Within DFT (r2SCAN), TaCO₄ (P4₂/mnm) is found to have a formation energy from the elements of -2.25 eV atom⁻¹.